| formula | space group | case | functional | remark | result |
|---|---|---|---|---|---|
| NbMo3Co4Si4 | #5 | treated as non-magnetic | r²SCAN | - | ΔEf -0.45 eV atom⁻¹ |
| Li2Cd2S3 | R-3m | - | HSE06+D3 | - | magnetic moment per atom 0.00 μ_B/atom |
| TaPt9Ga2 | P-3m1 | (0001) surface | the study of adsorption in HSE06 (starting from r2SCAN's structures) | - | Ead of H using HSE06 -0.90 eV; Ead of S using HSE06 -1.43 eV; E_ads(H) − E_ads(S) (HSE06) 0.54 eV |
| Nb3Au2TlC2 | #156 | - | r2SCAN+rVV10 | - | V/N 15.4 Å3/atom |
| Nb14BeAl6C7 | #176 | - | PBEsol | - | shear modulus 120 GPa; tensile modulus 296 GPa |
| LiCdGaS3 | Pnnm | - | r2SCAN+rVV10 | - | bulk elastic modulus 36 GPa |
| HfNi | #62 | - | r²SCAN | - | shear modulus 41 GPa; tensile modulus 114 GPa |
| BaAu2SnSe4(310) surface | #89 | - | r²SCAN | - | surface energy σ 0.31 J/m² |
| ScWRu2 | Fm-3m | (110) surface | r²SCAN | - | work function 4.34 eV |
| CsTa14W20Sb4 | #123 | - | r²SCAN | - | ⟨γ⟩_Wulff 0.62 J/m²; area fraction of the dominant facet family in the Wulff shape 82 %; equilibrium morphology flatness 8.82; equilibrium crystal shape (ECS) elongation 1; degree of sphericity of the equilibrium crystal habit 0.47 |
| Na2Mg2Zr6Al2N3 | P-3m1 | - | r²SCAN | - | magnetic moment per atom 0.00 μ_B/atom |
| CsLiAl4Sb2Te4(061) surface | #5 | - | HSE06, as a correction to r2SCAN+rVV10 | a learned potential puts a cut that couldn't be used 0.11 J/m² lower | HSE06 ionisation potential (IP) 5.11 eV; electron affinity χ of the lowest-energy surface calculated with HSE06 3.21 eV |
| Li2NbO3(105) surface | #71 | - | r2SCAN+rVV10 | - | work function 2.32 eV |
| CuCdGaS3(010) surface | #8 | - | r²SCAN | - | ionization potential (IP) 5.36 eV |
| Nb6SbTe | Pm-3 | - | r²SCAN | - | D_calc 9.14 g/cm³; energy relative to competing phases 0 meV atom⁻¹; cohesive energy of the solid 5.71 eV atom⁻¹; DOS at EF 0.41 per eV per atom |
| TiNbAl2 | I4/mmm | (101) surface | PBEsol | - | surface energy σ 2.28 J/m² |
| MnSiTe3 | #162 | - | r²SCAN | - | magnetic moment per atom 0.80 μ_B/atom |
| ordered AuGa0.5Al1.5(111) surface | #224 | - | r²SCAN | - | work function 4.28 eV |
| BiCu24As7S32 | #8 | - | r2SCANh | - | V/N 18.3 Å3/atom |
| V3Tc2(001) surface | #139 | - | r²SCAN | - | work function 3.91 eV |
| CmZnPO | #166 | - | r²SCAN | - | V/N 17.3 Å3/atom |
| NaLi10Ca4NbSi4S20 | #121 | - | r2SCAN+rVV10 | - | bulk elastic modulus 43 GPa |
| TaNb38O40 | #1 | - | r²SCAN | - | shear modulus 143 GPa; tensile modulus 362 GPa |
| CuAu4Sb4P8F47 | #1 | - | HSE06+D3 | - | magnetic moment per atom 0.00 μ_B/atom |
| Ca6La14BeSn7O42 | #146 | - | HSE06 | - | D_calc 6.13 g/cm³; energy relative to competing phases 58 meV atom⁻¹ |
| LaZn3As3 | #8 | - | r²SCAN | - | D_calc 5.95 g/cm³; energy relative to competing phases 33 meV atom⁻¹; cohesive energy of the solid 3.11 eV atom⁻¹; DOS at EF 0.15 per eV per atom |
| AgMgPS4 | #33 | - | r²SCAN | - | shear modulus 16 GPa; tensile modulus 43 GPa |
| MoGa31Sn7Sb16AsTe8 | #8 | - | r2SCAN+rVV10 | - | ΔEf -0.15 eV atom⁻¹ |
| IrSiTe | #15 | - | r2SCAN+rVV10 | - | D_calc 9.99 g/cm³; energy relative to competing phases 33 meV atom⁻¹; cohesive energy of the solid 5.49 eV atom⁻¹ |
| (COS)(CO2)7(0001) surface | #146 | - | r2SCAN+rVV10 | - | surface energy σ 0.09 J/m² |
| Y3Sc2Ga3O12 | #157 | - | r²SCAN | - | ΔEf -3.19 eV atom⁻¹ |
| PdHfS2 | #156 | - | r2SCAN+rVV10 | - | ΔEf -1.22 eV atom⁻¹ |